{"compound": "NbC", "space_group": "No. 225", "system": "vacancy-mediated Ti diffusion, on Nb's site, paired with a vacancy of Nb, rich limits set by the pure elements or spontaneous vacancies, ignoring other compounds", "method": "r2SCAN", "remark": "this method missed its lab check; diffusion in real samples may be far faster", "Q with thermal equilibrium vacancies (Nb-rich limit) [eV]": 8.10, "Q with thermal equilibrium vacancies (C-rich limit) [eV]": 8.04}